Computed values

crystal & space group & system & functional & lowest optical phonon frequency at Γ (imaginary shown as negative) [cm^-1] \\
\hline
trigonal Au$_{2}$Li & P$\bar{3}$m1 & - & DFT (PBE) & 34.97 \\
tetragonal BaIn$_{2}$ & P4/nmm & -4.5% uniaxial strain along [110] & DFT (r2SCAN) & 48.61 \\
monoclinic As$_{2}$GaIn$_{4}$Sb$_{3}$ & Cm & - & PET-OMat-S+D3(BJ) (machine-learned potential) & 34.24 \\
hexagonal B$_{2}$N$_{3}$Sc & P6$_{3}$/mcm & - & rev-vdW-DF2 & -187.9 \\
cubic BaZrO3 & Pm-3m & +2.4% uniaxial strain along [111], other dimensions held & revPBE & 61.12 \\
1T-Se$_{2}$Ti & - & -3.6% biaxial strain in the (0001) plane, other dimensions held & PBE+D3(BJ) & 143.8 \\
tetragonal O$_{3}$ScY & I4/mcm & - & MACE-MPA-0 (machine-learned potential) & -245.3 \\
wurtzite AlSb & - & - & DFT (PBEsol) & 44.20 \\